First-principles data

Crystal; Symmetry; Theory; Remark; Result
cubic AlSb(110) with a tetragonal TaAs(101) overlayer; -; r2SCAN+rVV10; this method failed a lab check: work of separation; W_sep 1.72 J/m²
P4/mmm MnPt(001) on I-4 ZnGa2Se4(100); -; r2SCAN+rVV10; -; "shortest nearest-neighbor distance across the interface 2.51 angstrom; interfacial dipole energy -0.879 eV"
cubic C(110) on top of tetragonal GeO2(110); -; r2SCAN+rVV10 with HSE06 band edges; -; "valence band offset of the film with respect to the substrate 1.27 eV; conduction band offset of the film with respect to the substrate 2.83 eV"
tetragonal Ti4O5(101) with an α-Ti2Se(010) overlayer; -; r2SCAN+rVV10; -; "W_sep 2.85 J/m²; shortest nearest-neighbor distance across the interface 2.18 angstrom; contact potential across the interface 0.354 eV"
R-3m Cs2O(10-14) on F-43m SiGe(110); -; r2SCAN+rVV10; -; "W_sep 0.886 J/m²; shortest nearest-neighbor distance across the interface 1.60 angstrom; interfacial dipole energy -3.15 eV"
rhombohedral MgTiO3(0001) with a hexagonal Ti(0001) overlayer; -; r2SCAN+rVV10; -; "shortest nearest-neighbor distance across the interface 1.96 angstrom; interfacial dipole energy 2.58 eV"
trigonal BaMg2P2(0001) with a fcc Au(111) overlayer; -; r2SCAN+rVV10; -; "shortest nearest-neighbor distance across the interface 2.52 angstrom; interfacial dipole energy 1.79 eV"
NaCl-type ThSe(100) contact to orthorhombic KNbO3(100); -; r2SCAN+rVV10 with HSE06 band edges; this method failed a lab check: a barrier's change between two metals on one substrate; "n-type barrier height -0.00695 eV; p-type barrier height 3.30 eV"
tetragonal Cu2ZnGeS4(001) with a cubic LaTe(100) overlayer; -; r2SCAN+rVV10; -; "shortest nearest-neighbor distance across the interface 2.59 angstrom; interfacial dipole energy -1.75 eV"
SrTa on amorphous HfO2; -; r2SCAN with HSE06 band edges; "a learned potential made the glass; doubtful"; p-type barrier height 4.64 eV
ZnBe3Te4; P-43m; DFT (r2SCAN); -; average volume per atom 24 Å³ per atom
W0.5Mo0.5Se2/MoSe2 van der Waals heterostructure; -; r2SCAN+rVV10 with HSE06 band edges; -; conduction band offset of the top layer with respect to the bottom layer 0.157 eV
orthorhombic GdAlO3(110) with a hexagonal Re(10-10) overlayer; -; r2SCAN+rVV10; this method failed a lab check: work of separation; W_sep 2.04 J/m²
Ta(110) bonded to HfO2(−111) (baddeleyite structure); -; r2SCAN+rVV10; -; metal–substrate distance 1.50 angstrom
Ru/CdS(10-10) metal-semiconductor junction; -; DFT (r2SCAN); -; γ_int 1.34 J/m²
W/BeTe(110) metal-semiconductor junction; -; r2SCAN with HSE06 band edges; "this method failed a lab check: a barrier's change between two contacts on one III–V crystal; this method failed a lab check: a barrier's change between two nitrides or other such compounds on Si or Ge"; "n-type barrier height 1.41 eV; p-type barrier height 0.999 eV"